B27 titanium monosilicide, Al substitutional on Si, on 1 of 16 sublattice sites; MACE-MPA-0 (machine-learned potential); substitution energy 0.92 eV